Computed values

Ta6W5Ru in Immm | r²SCAN+rVV10 | ρ: 17.70 g/cm³ | E_hull (compound itself excluded from the hull): 1 meV/atom | atomisation energy per atom: 8.42 eV/atom | DOS(EF): 0.48 per eV per atom
intermetallic TiMo7 in P4/mmm | r²SCAN | ρ: 9.57 g/cm³ | E_hull (compound itself excluded from the hull): 5 meV/atom | atomisation energy per atom: 5.60 eV/atom | DOS(EF): 0.49 per eV per atom
cubic Hf3N4 in I-43d | r²SCAN | ρ: 13.02 g/cm³ | E_hull (compound itself excluded from the hull): 87 meV/atom | atomisation energy per atom: 7.25 eV/atom; vs experimental value: density 13.06 g/cm³ (cubic (c-Hf3N4))
technetium ruthenium aluminum boride (Tc2RuAl2B2) in Cmmm | r²SCAN | ρ: 7.84 g/cm³ | E_hull (compound itself excluded from the hull): -53 meV/atom | atomisation energy per atom: 6.11 eV/atom | DOS(EF): 0.25 per eV per atom